First-principles data

* amorphous HfO2 surface at a coverage of 6.7 F atoms per nm², surface Hf atom (bonded to 5 O and F, and to Cl of the adsorbate; 3.4 Å below the adsorbate-free surface's top heavy atom) beside intact adsorbed AlCl3, surface coverage 0.84 nm⁻²: r²SCAN ΔSCF on r²SCAN+rVV10 geometries (remark: its lab check passed, but had no case like this; one small patch, and a learned potential made the glass; the surface is metastable, as it has a lower form; less sure for a transition metal in a compound) core-level Hf 4f7/2 binding-energy shift (relative to the substrate's own line) 0.61 eV, initial-state part of the Hf 4f7/2 shift (relative to the substrate's own line) 0.59 eV, final-state (screening) part of the Hf 4f7/2 shift (relative to the substrate's own line) 0.02 eV